Simulation summary

Experimentally, CdIn2Se4 (tetragonal pseudocubic, P-42m) has a density of 5.54 g/cm³. r²SCAN gives spinel CdIn2Se4 [Fd-3m, no. 227] a crystal density of 5.84 g/cc, an E_compound − E_competing phases of 19 meV per atom and a cohesion energy of 3.00 eV atom⁻¹.

r²SCAN predicts that Na2BeSb (sodium beryllium antimonide) [R-3m, no. 166] has a crystal density of 2.24 g/cc and an E_compound − E_competing phases of 302 meV per atom.